Computed values

## otherwise hydrogen-terminated Ge(110) surface, reaction Si3H8(g) → Si3H7* + H* (dissociative adsorption) at two bonded surface atoms (bare Ge and bare Ge), 1.36 nm² simulation cell
r2SCAN+rVV10 results
length of the newly formed Si-Ge bond in the product: 2.39 Å
length of the newly formed H-Ge bond in the product: 1.54 Å

## Ge$_{0.875}$Sn$_{0.125}$(001) 2×1 surface with spectator H adatoms away from the reaction site, its in-plane lattice fixed to that of Ge (−1.9% strain), reaction SiH2Cl2(g) → SiH2Cl* + Cl* (dissociative adsorption) at the two atoms of one dimer (bare Ge and bare Ge), 2.56 nm² simulation cell
r2SCAN+rVV10 results
remark: one random arrangement of the alloy
length of the newly formed Si-Ge bond in the product: 2.37 Å
length of the newly formed Cl-Ge bond in the product: 2.20 Å